Simulation summary

rock-salt GeTe by DFT-PBE → heat of formation -0.08 eV atom⁻¹ [experimental value: GeTe (R3m): formation enthalpy -7.8 kcal/mol (298 K)]
Al3SbAs2 (No. 156) by DFT-PBE → heat of formation -0.35 eV atom⁻¹
rock-salt TiN (Fm-3m) by DFT-PBEsol → heat of formation -1.96 eV atom⁻¹ [experimental value: formation enthalpy -336.4 kJ/mol (cubic, 298 K)]
Sc3GaH12 (R-3m) by DFT-PBEsol → heat of formation -0.03 eV atom⁻¹
monoclinic NiWO4, ferromagnetically ordered by BLYP (remark: doubtful: it includes the strain energy of another functional's geometry) → heat of formation -1.82 eV atom⁻¹ [experimental value: NiWO4 (monoclinic, P2/c): formation enthalpy -1128.8 kJ/mol, or -1.9499 eV/atom (298 K)]
Sc4Y3N7 (No. 8) by DFT-PBEsol → heat of formation -1.94 eV atom⁻¹
In3Al2BN6 (No. 8) by AM05 → heat of formation -0.49 eV atom⁻¹
Ca2TiSnO6 (No. 87) by SevenNet-0 (machine-learned potential) → heat of formation -2.69 eV atom⁻¹